Simulation summary

r²SCAN predicts that ScMgIn2 (space group Cmcm) has a bare plasma frequency ωpl of 4.11 eV, a Fermi-surface rms average of vF of 6.52 ×10⁵ m/s, a bulk resistivity × electron mean free path of 20.1 ×10⁻¹⁶ Ω m², a minimum plasma energy ħω_p of 3.82 eV, a largest intraband plasma frequency of 4.32 eV and a ρλ along the most favorable axis of 19.3 ×10⁻¹⁶ Ω m². r²SCAN gives cubic BNb2Rh6 (space group Fm-3m) an unscreened intraband plasma energy of 3.46 eV, a lowest bulk plasmon energy of 11.63 eV, an αs (opaque sample) of 40 %, a VLT (10 nm film) of 8 % and an avg. Im ε_inter for λ from 800 to 2500 nm of 38. r²SCAN gives tetragonal CoLaTi (space group P4/nmm) a ΔEf of -0.10 eV atom⁻¹. r²SCAN gives tetragonal In2Rh4ScZn (space group P4/mmm) a real part of the dielectric function at 633 nm of 3.3 and an imaginary relative permittivity (2nk) at 633 nm of 23. r2SCAN shifted to the HSE06 gap predicts that tetragonal Cu2O8SmSr2Ta (space group P4/mmm) (remark: 4f levels left out) has a direct absorption edge (α = 1 μm⁻¹) of 3.18 eV, a calculated optical absorption onset relative to Eg of 0.31 eV, a direct absorption edge (α = 10 μm⁻¹) of 3.21 eV, a coefficient of direct absorption for 589 nm light of 0.00 per μm and an ideal solar cell efficiency η (thickness L = 0.5 μm, direct absorption) of 2.6 %. r2SCAN+rVV10 gives MgPuBr4 (space group P2/m) a nearest-neighbour bond length d(Mg–Br) of 2.67 Å and a nearest-neighbour bond length d(Pu–Br) of 2.98 Å. r2SCAN+rVV10 gives monoclinic AsBrCd3Cl2 (space group Pm) an electron m* (∥ b) of 0.16 m_e, an electron effective mass me* at 6° from c of 0.21 m_e and an effective mass of conduction electrons along a direction inclined 6° to the reciprocal lattice vector a* of 0.26 m_e. r²SCAN predicts that rhombohedral LaMn2Si (space group R3m) has a G of 51.8 GPa, an elastic modulus (E) of 123 GPa, a Poisson's ratio ν of 0.19, a volumetric mass density of 5.53 g cm⁻³, a bulk modulus B of 66.7 GPa and an A^U of 0.24. r2SCAN+U predicts that orthorhombic FeH4Mo2NO8 (space group Pnma) has an electron effective mass of 15.00 m_e. r²SCAN predicts that monoclinic Al7Ba3Pd4 (space group C2/m) has a resistivity–mean free path product along the worst axis of 43.7 ×10⁻¹⁶ Ω m². r²SCAN predicts that tetragonal O7S3Si2Tb4 (space group I41/amd) has an electron effective mass of 1.60 m_e. r2SCAN+rVV10 gives C18H48Ge5 (space group R3) an electron effective mass for density of states calculations of 0.91 m_e, a CB effective density of states at 300 K of 2.2e+19 cm^-3, an energy separation to the next conduction band of 0.57 eV, a mh* of 13 m_e, a mdh* of 8.8 m_e and a Nv at 300 K of 6.6e+20 cm^-3.